{"formula": "CrCaO3(001)", "sg": "Pnma, No. 62", "case": "5.2-Å-thick slab", "xc": "r2SCAN", "remark": "not the ground state", "maximum site-projected spin moment [Bohr magnetons]": 1.630}
{"formula": "Ni3Pd3Co2", "sg": "Cm, No. 8", "case": "silver on the palladium site (AgPd) (next to 2 Co, 5 Ni and 5 Pd), 1 in every 9 substituted", "xc": "r2SCAN+rVV10", "remark": "doubtful: it includes the strain energy of another functional's geometry", "ΔE_sub [eV]": 0.55}
{"formula": "Y6SiAs2Se3", "sg": "C2/m, No. 12", "case": "neutral selenium antisite on the arsenic site (SeAs), 36-site supercell, all Δμ = 0 relative to the elemental phases", "xc": "r2SCAN", "energy of formation [eV]": -0.39}
{"formula": "Sr3Ca2Al5Sn", "sg": "P-6m2", "case": "neutral Ca vacancy, 33-atom cell, from the pure elements", "xc": "PET-OMAD-S (machine-learned potential)", "energy of formation [eV]": 1.25}
{"formula": "MnTe2S6", "sg": "C2/m, No. 12", "case": "free-standing 2D crystal, 1 ML", "xc": "LDA", "E_vac − E_VBM [eV]": 5.83}
{"formula": "Al5Pd2Zr", "case": "(100)-oriented film, ≈10-Å-thick layer with the outermost Al substituted by Ga, indices in the ordered crystal's lattice basis", "xc": "HISS", "WF [eV]": 4.58}
{"formula": "L21 InAu2Gd(110)", "case": "4.9-Å-thick slab", "xc": "PBEsol", "remark": "doubtful", "spin polarization around the Fermi energy [%]": -18.87}
{"formula": "NiTa2O6", "sg": "P42/mnm", "case": "(001) surface, 18.0 Å film", "xc": "HSE06", "total magnetic moment per atom [Bohr magnetons per atom]": 0.22}
{"formula": "CrNbSi(10-10)", "sg": "P-62m, No. 189", "case": "5.7-Å-thick slab", "xc": "r2SCAN", "average DOS within approximately ±0.2 eV of the Fermi level [states/eV per atom]": 0.613, "spin polarization around the Fermi energy [%]": -38.70, "maximum site-projected spin moment [Bohr magnetons]": 2.775}
{"formula": "Zn2Ti3N", "sg": "P4132, No. 213", "case": "neutral titanium vacancy (VTi), 24-site supercell, all Δμ = 0 relative to the elemental phases", "xc": "r2SCAN", "energy of formation [eV]": 2.56}
{"formula": "Ti2Zr3Mg", "sg": "P4/mmm, No. 123", "case": "neutral zirconium antisite on the magnesium site (ZrMg), 24-site supercell, all Δμ = 0 relative to the elemental phases", "xc": "r2SCAN+SOC", "remark": "doubtful: it includes the strain energy of another functional's geometry", "energy of formation [eV]": 0.83}
{"formula": "Sn2Au3Sr(110)", "sg": "C2/m, No. 12", "case": "9.2-Å-thick slab", "xc": "PBEsol", "WF [eV]": 3.60}